First-principles data

formula & symmetry & theory & computed smallest direct gap [eV] & median energy of the optical transitions [eV] \\
\hline
lead zinc sulfide (Pb$_{3}$ZnS$_{4}$) & P-43m & DFT-HSE06 & 1.917 & 5.296 \\